| crystal | space group | system | method | remark | result |
|---|---|---|---|---|---|
| ScAl7N8 | Cm | Mo on Sc's site, an ordered alloy | DD-RSH-CAM | - | emission width at 300 K (electron capture at charge +2) 0.67 eV |
| Ir | Fm-3m, No. 225 | suspended (100)-oriented film, 1.16 nm in thickness,, 6 atomic layers, with 6.7 H atoms/nm² adsorbed in an ordered layer on the top face, 300 K, current along [001] | RPBE on rescaled r2SCAN geometries | not checked against measurements | ballistic conductance per width 21.3 G₀/nm; ballistic conductance per cross-sectional area 1.42 ×10¹⁵ S/m²; ratio to the bulk's ballistic conductance per area 0.704; ratio to the bulk's conductivity (at the same constant relaxation time) 0.490; ratio to the clean film's ballistic conductance (along the same crystal direction) 0.827 |
| elementary step SiIN(C(CH3)(NCH3))(CH3)* → SiI* + Me-amd* on the silicon-terminated (111) surface of NiSi2 | - | Me-amd: N,N'-dimethylacetamidinate | r2SCAN+rVV10//rev-vdW-DF2 | the same calculation in rev-vdW-DF2 missed its lab check; a lower path, on which other bonds change too, may exist | activation barrier from the adsorbed reactant 1.00 eV |
| an isolated pair of neutral As and Te atoms | - | lowest electronic state found, spin-unrestricted | scalar-relativistic Hartree-Fock | the basis may hold a barely bound electron too tightly; unlike r2SCAN's | net number of unpaired spins (0.4 Å apart) 3 |
| second reaction intermediate for cleavage of the Si–N bond in Si(NH2)3-NHSiF3 (silicon nitride cluster model) by HF2⁻ in aqueous solution | - | 3 further explicit waters, etchant at 1 mol/L, associative path; at this point: adduct | B3LYP-D4/C-PCM | - | Si-N distance (bond to the leaving group) 1.874 Å; Si-F distance (new bond) 1.809 Å; angle between the new bond and the bond to the leaving group 179 degrees |
| an O vacancy with added H near the interface of orthorhombic Hf0.5Zr0.5O2(100) on amorphous SiO2 | - | 0.7 Å into the orthorhombic Hf0.5Zr0.5O2 from interface 1 | HSE06 hybrid DFT | one site in one model; shallow levels aren't counted; the passivant doesn't stay bonded at the defect; includes a wider rearrangement of the stack; its depth differs with its charge | stable charge with the Fermi level at the VBM of orthorhombic Hf0.5Zr0.5O2 3 e; stable charge with the Fermi level at the CBM of orthorhombic Hf0.5Zr0.5O2 0.00 e |
| clean β-Si3N4(0001) surface | - | C atom (in C4H11NSi; bonded to 3 H and N; C-N 1.51 Å) of reacted SiMe3(NMe2) (split into C4H11NSi (on N and Si), H (on N) and CH3 (on Si)), coverage 0.67 per nm² | HSE06 ΔSCF on r2SCAN+rVV10 geometries | not checked against measurements; the surface is metastable, as it has a lower form; other products may be lower | core-level C 1s binding-energy shift (relative to C bonded to 3 H and N in gaseous SiMe3(NMe2)) 0.67 eV |
| O vacancy near the interface of SiO2 on a Si0.75Ge0.25(001) layer strained to the Si lattice | - | 0.2 Å into the Si0.75Ge0.25 from interface 2, at a site bonded to 2 Si, Fermi level at the VBM of Si0.75Ge0.25, against O2 molecules | r2SCAN meta-GGA | one site in one model; not checked against measurements | formation energy (charge +2) 7.80 eV; formation energy (charge 0) 5.42 eV |
| dissociation of an isolated ReO3H molecule into ReO3 and H⁻ upon capture of a free electron | - | - | B2GP-PLYP-D3(BJ)//ωB97X-D3(BJ) | not checked against measurements | thermochemical threshold energy at 0 K 2.97 eV |
| Mo1 P1 | P-6m2, No. 187 | Co substitutional on P (CoP) | PBEsol on r2SCAN geometries | - | magnetic moment of Co 0.87 μB |
| amorphous InGaZnO4 of low density (5.53 g/cm³) | - | Zn atom (bonded to 5 O; 3.59 Å from the defect) at interstitial H (charge -1; as a hydroxyl; nearest metals In at 2.5 Å, Ga at 2.5 Å, Ga at 2.6 Å, Zn at 2.6 Å and In at 3.1 Å) | LAK on r2SCAN geometries | such values missed their lab check; a learned potential made the glass; metals trap two of the electrons, and in HSE06 such forms are almost never as stable as charge +1; includes a lasting rearrangement of the glass | quadrupole coupling C_Q of ⁶⁷Zn -24.5 MHz |
| diamond cubic Si | Fd-3m | interstitial F next to interstitial O, charge 0, spin 1/2, about Cs symmetry | HSE06 hybrid DFT | this charge is never the stable one | net spin on all the F atoms 0.03 electrons; net spin on all the O atoms 0.01 electrons; net spin on all the Si atoms 0.96 electrons |